First-principles data

[DFT-r2SCAN] Hf4C2S in R-3m: occupation n_5d per Hf atom = 2.9, barycentre of the filled part of the Hf 5d band referenced to the Fermi energy = -3.35 eV, occupation n_2p per C atom = 3.4, barycentre of the filled part of the C 2p band referenced to the Fermi energy = -3.86 eV, occupation n_3p per S atom = 4.7, barycentre of the filled part of the S 3p band referenced to the Fermi energy = -5.68 eV